hybrid DFT (HSE06) gives TlPbGeO$_3$F (P$\bar{6}$m2) (under an applied pressure of 15 GPa) a volume of 16.4 Å³/atom.
DFT (PBEsol) gives RbKSc$_2$P$_2$O (I4mm) a volume of 22.3 Å³/atom.
DFT (r2SCAN) predicts that SrPd$_4$O$_8$ (R$\bar{3}$m) has a volume of 15.1 Å³/atom.
DFT (r2SCAN) predicts that Sr2TeSeV4O16 (C2/m) (at 1.5 GPa) has a volume of 14.6 Å³/atom.
DFT (PBEsol) gives RuCo$_2$NiAl$_2$ (P3m1) (under an applied pressure of 7.5 GPa) a volume of 11.3 Å³/atom.
r2SCAN+SOC predicts that Cs2NaZnF6 (Fm-3m) (-1% biaxial strain in the (111) plane) has a volume of 16.3 Å³/atom.
DFT (r2SCAN) predicts that Be$_2$Zn$_3$S$_5$ (R3m) (under an applied pressure of 2.5 GPa) has a volume of 17.0 Å³/atom.
MS-PBEl gives NaBaCdSb (P4/nmm) a volume of 33.4 Å³/atom.
PET-MAD-S 1.6 (machine-learned potential) gives Y6Ru4ZnCd (P4/mmm) a volume of 21.1 Å³/atom.
hybrid DFT (HSE06) predicts that CdZn$_6$Se$_7$ (R3m) (-0.75% biaxial strain parallel to (0001)) has a volume of 23.7 Å³/atom.
DFT (r2SCAN) predicts that LiLuNiSn (F-43m) has a volume of 16.5 Å³/atom.
SevenNet-0 (machine-learned potential) gives La$_6$GeBi$_2$ (Amm2) (remark: doubtful) a volume of 33.5 Å³/atom.
DFT (PBEsol) gives Y$_2$CoMnCSi$_2$ (Cm) (-3% [001] uniaxial strain) a volume of 14.8 Å³/atom.
DFT (PBEsol) gives CaPbSeS (P4mm) a volume of 25.7 Å³/atom.
DFT (r2SCAN) gives Nb$_9$Cu (Cmmm) a volume of 17.4 Å³/atom.
PET-OMat-S (machine-learned potential) predicts that Fe$_2$ZrGe$_2$ (I4/mmm) has a volume of 15.0 Å³/atom.